Computed values

AcNBr in C2/m; r²SCAN+rVV10; field gradient Vzz (Ac) -21.4 ×10²¹ V/m²; field gradient's asymmetry (Ac) 0.48; field gradient Vzz (N) 7.08 ×10²¹ V/m²; field gradient's asymmetry (N) 0.06; quadrupole coupling size (N) 3.50 MHz; highest NQR line (N) 2.68 MHz
Hf$_5$Zn$_4$Al in P4/mmm; r2SCAN meta-GGA; states at the Fermi level per eV per atom of its element (Hf 5d) 0.59; states at the Fermi level per eV per atom of its element (Zn 3d) 0.010; states at the Fermi level per eV per atom of its element (Al 3p) 0.090
C$_9$H$_{16}$BF$_4$FeN$_5$O$_3$ in Cc; r²SCAN+rVV10; mean Bader charge (F) -0.87 e
Ba3EuNb2O9 in P-3m1; r2SCAN meta-GGA; nearest neighbours (Nb–O) 1.92 Å; nearest neighbours (Eu–O) 2.33 Å; nearest neighbours (Ba–O) 2.92 Å